Computed values

Task: estimate the r²SCAN result for Cr3Co3B8 (space group Pmm2).
Answer: resistivity times mean free path along worst axis 50.2 ×10⁻¹⁶ Ω m² and spin polarisation of current 2 %

Task: estimate the r²SCAN result for TiV2AuN (space group P4/mmm).
Answer: resistivity times mean free path along worst axis 23.0 ×10⁻¹⁶ Ω m²

Task: estimate the r²SCAN result for trigonal Nb$_{10}$Si$_{7}$ (niobium silicide) (space group P-31m).
Answer: resistivity times mean free path along worst axis 23.2 ×10⁻¹⁶ Ω m²

Q: What does r²SCAN give for monoclinic MgHf$_{2}$Nb$_{3}$N$_{6}$ (magnesium hafnium niobium nitride) (space group C2/m)?
A: The resistivity times mean free path along worst axis is 31.9 ×10⁻¹⁶ Ω m².

Task: estimate the r2SCAN+rVV10 result for Mg2ZrN2 (space group P-3m1).
Answer: resistivity times mean free path along worst axis 57.1 ×10⁻¹⁶ Ω m²

Task: estimate the r²SCAN result for RaCo2N2 (space group I4/mcm).
Answer: resistivity times mean free path along worst axis 167 ×10⁻¹⁶ Ω m²

Task: estimate the r2SCAN+rVV10 result for rhombohedral Rb-Pd-Hg compound Rb$_{2}$Pd$_{2}$Hg (space group R-3m).
Answer: resistivity times mean free path along worst axis 46.0 ×10⁻¹⁶ Ω m² and spin polarisation of current -12 %

Task: estimate the r²SCAN result for CuAgIn4 (space group I4/mcm).
Answer: resistivity times mean free path along worst axis 13.5 ×10⁻¹⁶ Ω m²